Computed values

Cr<sub>5</sub>CoB<sub>4</sub> (space group P4/m, no. 83) (no spin) was studied in GGA-PBE, where its ΔH<sub>f</sub> equals -0.4 eV atom⁻¹.
dicalcium ferrite (space group P4mm, no. 99) was studied in r²SCAN+U, where its D<sub>calc</sub> equals 4.13 g/cm³. In the lab, Ca2Fe2O5 (srebrodolskite, Pnma) shows a density of 4.03 g/cm³ (calculated from X-ray cell).